{"formula": "InF3 bulk", "sg": "R-3c", "case": "etch reaction InF3(s) + 2 N2H4(g) → InF3(N2H4)2(g)", "xc": "HSE06-D3(BJ)//r²SCAN+rVV10", "remark": "only r2SCAN+rVV10 has a lab check's verdict", "overall ΔE per removed atom [eV]": 0.59}
{"formula": "(111) BaF2 surface", "case": "reaction Ba* + 2 F* + HCOOH(g) → Ba vacancy + BaF(HCOO)(g) + HF(g) at a top Ba atom (originally bonded to 7 F), surface unit cell of 1.48 nm²", "xc": "rev-vdW-DF2//r²SCAN+rVV10", "remark": "r2SCAN+rVV10 missed its lab check on which materials etch", "overall ΔE per removed atom [eV]": 5.29}
{"formula": "clean β-Ga2O3(010)", "case": "reaction Ga* + 3 HCl(g) + NMe3(g) → Ga vacancy holding 3 H + GaCl3(NMe3)(g) at a top Ga atom (originally bonded to 3 O), surface unit cell of 1.37 nm²", "xc": "rev-vdW-DF2//r²SCAN+rVV10", "remark": "not checked against measurements; the surface is metastable, as it has a lower form", "overall ΔE per removed atom [eV]": -5.28}
{"formula": "SnF4 bulk", "sg": "I4/mmm", "case": "etch reaction SnF4(s) + C2H6(g) → SnF3(C2H5)(g) + HF(g)", "xc": "HSE06-D3(BJ)//r²SCAN+rVV10", "remark": "only r2SCAN+rVV10 has a lab check's verdict", "overall ΔE per removed atom [eV]": 1.90}
{"formula": "(100) HfF4 surface", "case": "reaction Hf* + 4 F* + 4 iPrOH(g) → Hf vacancy + Hf(OiPr)4(g) + 4 HF(g) at a top Hf atom (originally bonded to 6 F), surface unit cell of 1.52 nm²", "xc": "r²SCAN+rVV10", "remark": "this method missed its lab check on which materials etch", "overall ΔE per removed atom [eV]": 5.42}
{"formula": "fluorinated monoclinic ZrO2(-111), with 18.0 F per nm²", "case": "reaction Zr* + 4 F* + 4 NH3(g) → Zr vacancy + Zr(NH2)4(g) + 4 HF(g) at a top Zr atom (originally bonded to 6 F; already out on the surface, 6.4 Å from its lattice site), in a rebuilt form of the surface, 1.33 nm² cell", "xc": "rev-vdW-DF2//r²SCAN+rVV10", "remark": "r2SCAN+rVV10 missed its lab check on which materials etch; the surface has many rebuilt forms, and lower ones may exist; the surface is metastable, as it has a lower form", "overall ΔE per removed atom [eV]": 7.14}
{"formula": "(10-10) LaCl3 surface", "case": "reaction La* + 3 Cl* + C2H6(g) → La vacancy + LaCl2(C2H5)(g) + HCl(g) at a top La atom (originally bonded to 8 Cl), surface unit cell of 1.96 nm²", "xc": "r²SCAN+rVV10", "remark": "this method missed its lab check on which materials etch", "overall ΔE per removed atom [eV]": 7.54}
{"formula": "CaO bulk", "sg": "Fm-3m", "case": "etch reaction CaO(s) + 2 HCl(g) + CO(g) → CaCl2(CO)(g) + H2O(g)", "xc": "HSE06-D3(BJ)//r²SCAN+rVV10", "remark": "only r2SCAN+rVV10 has a lab check's verdict", "overall ΔE per removed atom [eV]": 0.66}
{"formula": "Al2O3 bulk", "sg": "R-3c", "case": "etch reaction 1/2 Al2O3(s) + 3 HCl(g) + en(g) → AlCl3(en)(g) + 1.5 H2O(g) (en = ethylenediamine)", "xc": "HSE06-D3(BJ)//r²SCAN+rVV10", "remark": "only r2SCAN+rVV10 has a lab check's verdict", "overall ΔE per removed atom [eV]": -0.49}
{"formula": "bulk MgO", "sg": "Fm-3m", "case": "etch reaction MgO(s) + 2 HCl(g) + 2 CH3CN(g) → MgCl2(CH3CN)2(g) + H2O(g)", "xc": "RPBE//r²SCAN+rVV10", "remark": "only r2SCAN+rVV10 has a lab check's verdict", "overall ΔE per removed atom [eV]": -0.87}
{"formula": "La2O3 bulk", "sg": "P-3m1", "case": "etch reaction 1/2 La2O3(s) + 3 HCl(g) + NH3(g) → LaCl3(NH3)(g) + 1.5 H2O(g)", "xc": "rev-vdW-DF2//r²SCAN+rVV10", "remark": "only r2SCAN+rVV10 has a lab check's verdict; the last uptake includes an O atom's return to its site", "overall ΔE per removed atom [eV]": -0.68}
{"formula": "surface-fluorinated bixbyite In2O3(111) (F coverage: 3.4 atoms/nm²)", "case": "reaction In* + 3 F* + en(g) → In vacancy + InF3(en)(g) (en = ethylenediamine) at a top In atom (originally bonded to 3 O and 3 F), surface unit cell of 1.78 nm²", "xc": "ωB97M-V//r²SCAN+rVV10", "remark": "not checked against measurements", "overall ΔE per removed atom [eV]": 4.47}
{"formula": "β-phase ZrF4(-111)", "case": "reaction Zr* + 4 F* + 2 SiI4(g) → Zr vacancy + ZrF2I2(g) + 2 SiFI3(g) at a top Zr atom (originally bonded to 6 F), surface unit cell of 1.80 nm²", "xc": "RPBE//r²SCAN+rVV10", "remark": "r2SCAN+rVV10 missed its lab check on which materials etch", "overall ΔE per removed atom [eV]": 0.28}
{"formula": "chlorinated monoclinic HfO2(-111), with 9.2 Cl per nm²", "case": "reaction Hf* + 4 Cl* + 3 CH3COOH(g) → Hf vacancy + HfCl(CH3COO)3(g) + 3 HCl(g) at a top Hf atom (originally bonded to 4 O and 3 Cl), 1.31 nm² cell", "xc": "HSE06-D3(BJ)//r²SCAN+rVV10", "remark": "r2SCAN+rVV10 missed its lab check on which materials etch; includes the strain of a crowded layer; may include a rearrangement of the surface", "overall ΔE per removed atom [eV]": 1.70}
{"formula": "five-coordinate site of ScF3(100)", "case": "reaction Sc* + 3 F* + 3 CF3COOH(g) → Sc vacancy + Sc(CF3COO)3(g) + 3 HF(g) at a top Sc atom (originally bonded to 5 F), surface unit cell of 1.62 nm²", "xc": "rev-vdW-DF2//r²SCAN+rVV10", "remark": "r2SCAN+rVV10 missed its lab check on which materials etch; includes a rearrangement of the surface; the vacancy's form may be peculiar to r2SCAN+rVV10", "overall ΔE per removed atom [eV]": 4.88}
{"formula": "five-coordinate site of FeF3(01-12)", "case": "reaction Fe* + 3 F* + 2 Al(CH3)3(g) → Fe vacancy + FeF(CH3)2(g) + 2 AlF(CH3)2(g) at a top Fe atom (originally bonded to 5 F), surface unit cell of 1.33 nm²", "xc": "ωB97M-V//r²SCAN+rVV10", "remark": "r2SCAN+rVV10 missed its lab check on which materials etch", "overall ΔE per removed atom [eV]": 3.15}
{"formula": "bulk MgF2", "sg": "P42/mnm", "case": "etch reaction MgF2(s) + 2 H2O(g) → Mg(OH)2(g) + 2 HF(g)", "xc": "ωB97M-V//r²SCAN+rVV10", "remark": "only r2SCAN+rVV10 has a lab check's verdict", "overall ΔE per removed atom [eV]": 5.50}
{"formula": "five-coordinate site of GaF3(01-12)", "case": "reaction Ga* + 3 F* + 3 SiBr4(g) → Ga vacancy + GaBr3(g) + 3 SiFBr3(g) at a top Ga atom (originally bonded to 5 F), surface unit cell of 2.01 nm²", "xc": "HSE06-D3(BJ)//r²SCAN+rVV10", "remark": "r2SCAN+rVV10 missed its lab check on which materials etch", "overall ΔE per removed atom [eV]": 1.20}
{"formula": "β-phase PbF2(111)", "case": "reaction Pb* + 2 F* + 2 HI(g) → Pb vacancy + PbI2(g) + 2 HF(g) at a top Pb atom (originally bonded to 7 F), surface unit cell of 1.35 nm²", "xc": "HSE06-D3(BJ)//r²SCAN+rVV10", "remark": "r2SCAN+rVV10 missed its lab check on which materials etch; may include a rearrangement of the surface; the vacancy's form may be peculiar to r2SCAN+rVV10", "overall ΔE per removed atom [eV]": 1.52}
{"formula": "fluorinated rutile SnO2(110) surface with F coverage of 9.3 nm⁻²", "case": "reaction Sn* + 4 F* + 2 NH3(g) → Sn vacancy + SnF2(NH2)2(g) + 2 HF(g) at a top Sn atom (originally bonded to 5 O and 1 F), surface unit cell of 1.29 nm²", "xc": "RPBE//r²SCAN+rVV10", "remark": "r2SCAN+rVV10 missed its lab check on which materials etch; sensitive to the slab's thickness", "overall ΔE per removed atom [eV]": 3.47}
{"formula": "YF3(010) with one added YF3 unit", "case": "reaction Y* + 3 F* + 3 HCl(g) → YCl3(g) + 3 HF(g) at the added Y atom (originally bonded to 6 F), 1.66 nm² cell", "xc": "HSE06-D3(BJ)//r²SCAN+rVV10", "remark": "r2SCAN+rVV10 missed its lab check on which materials etch", "overall ΔE per removed atom [eV]": 3.27}
{"formula": "CdF2(111)", "case": "reaction Cd* + 2 F* + 2 Si(CH3)3(OCH3)(g) → Cd vacancy + Cd(OCH3)2(g) + 2 SiF(CH3)3(g) at a top Cd atom (originally bonded to 7 F), 1.50 nm² cell", "xc": "HSE06-D3(BJ)//r²SCAN+rVV10", "remark": "r2SCAN+rVV10 missed its lab check on which materials etch", "overall ΔE per removed atom [eV]": 4.01}
{"formula": "bulk NiO", "sg": "Fm-3m", "case": "etch reaction NiO(s) + 2 HCl(g) + 2 NH3(g) → NiCl2(NH3)2(g) + H2O(g)", "xc": "RPBE//r²SCAN+rVV10", "remark": "only r2SCAN+rVV10 has a lab check's verdict; another spin state is close in energy", "overall ΔE per removed atom [eV]": -2.22}
{"formula": "AlF3 bulk", "sg": "R-3c", "case": "etch reaction AlF3(s) + 2 Htfac(g) → AlF(tfac)2(g) + 2 HF(g) (tfac = trifluoroacetylacetonate)", "xc": "rev-vdW-DF2//r²SCAN+rVV10", "remark": "only r2SCAN+rVV10 has a lab check's verdict", "overall ΔE per removed atom [eV]": 2.01}